atomic Cl adsorbed on a free sheet of graphene, coverage 0.77 per nm² by r²SCAN+rVV10 => shortest nonbonded distance from adsorbate Cl to surface C 2.91 Å